Ag-Al compound Ag8Al3 (C2/m, monoclinic), (001) slab, 10.1-Å-thick slab / hybrid DFT (HSE06) (remark: doubtful: it includes the strain energy of another functional's geometry) / surface energy 1.07 J m-2
PdAu2Al6 (Immm), (001) surface, 6.3 Å film / hybrid DFT (HSE06) (remark: doubtful: it includes the strain energy of another functional's geometry) / surface energy 1.26 J m-2